Calculated properties

We ran r²SCAN+rVV10 on ruthenium substituting for hafnium (Ru_Hf) in 1T-HfS2 (remark: the spin is unsure) and found that its on-site magnetic moment of Ru in the -1 charge state, integrated over the PAW sphere is 0.86 μB.
When ruthenium in an interstitial position (Ru_i) in anosovite-type Ta3N5 is calculated with r2SCAN meta-GGA (remark: the spin is unsure; a lower state may be missing), the on-site magnetic moment of Ru in the +5 charge state, integrated over the PAW sphere is 0.55 μB and the on-site magnetic moment of Ru in the +1 charge state, integrated over the PAW sphere is 0.83 μB.
We ran r2SCAN meta-GGA on interstitial Ru in alpha-AlF3 (space group R-3c) (remark: the spin is unsure; a lower state may be missing) and found that its on-site magnetic moment of Ru in the -1 charge state, integrated over the PAW sphere is 0.94 μB.
When ruthenium in an interstitial position (Ru_i) in tetragonal perovskite TiBaO3 is calculated with r2SCAN meta-GGA (remark: the perfect host is probably unstable at 0 K; the spin is unsure; a lower state may be missing), the on-site magnetic moment of Ru in the +3 charge state, integrated over the PAW sphere is 2.14 μB, the on-site magnetic moment of Ru in the +2 charge state, integrated over the PAW sphere is 1.53 μB and the on-site magnetic moment of Ru in the +1 charge state, integrated over the PAW sphere is 0.86 μB.
When ruthenium substituting for aluminum (Ru_Al) in α-Al2O3 is calculated with r2SCAN meta-GGA (remark: the spin is unsure), the on-site magnetic moment of Ru in the +1 charge state, integrated over the PAW sphere is 1.58 μB and the on-site magnetic moment of Ru in the 0 charge state, integrated over the PAW sphere is 0.86 μB.
When ruthenium substituting for hafnium (Ru_Hf) in hafnon (HfSiO4) is calculated with r2SCAN meta-GGA (remark: the spin is unsure), the on-site magnetic moment of Ru in the -1 charge state, integrated over the PAW sphere is 3.99 μB.
We ran r2SCAN meta-GGA on ruthenium substituting for aluminum (Ru_Al) in monoclinic Al3YN4 (space group Cm) (ordered alloy, Wyckoff position 2a, coordinated by 4 N at an average distance of 1.95 Å) (remark: the spin is unsure) and found that its on-site magnetic moment of Ru in the +2 charge state, integrated over the PAW sphere is 0.62 μB, its on-site magnetic moment of Ru in the 0 charge state, integrated over the PAW sphere is 0.71 μB and its on-site magnetic moment of Ru in the -1 charge state, integrated over the PAW sphere is 1.54 μB.
We ran r2SCAN meta-GGA on ruthenium in an interstitial position (Ru_i) in orthorhombic Si2ON2 (space group Cmc2_1) (remark: the spin is unsure; a lower state may be missing) and found that its on-site magnetic moment of Ru in the +2 charge state, integrated over the PAW sphere is 1.79 μB, its on-site magnetic moment of Ru in the +1 charge state, integrated over the PAW sphere is 0.89 μB, its on-site magnetic moment of Ru in the -1 charge state, integrated over the PAW sphere is 0.93 μB and its on-site magnetic moment of Ru in the -3 charge state, integrated over the PAW sphere is 0.28 μB.
When ruthenium substituting for beryllium (Ru_Be) in bromellite (BeO) is calculated with r2SCAN meta-GGA (remark: the spin is unsure), the on-site magnetic moment of Ru in the -2 charge state, integrated over the PAW sphere is 1.59 μB and the on-site magnetic moment of Ru in the -3 charge state, integrated over the PAW sphere is 0.91 μB.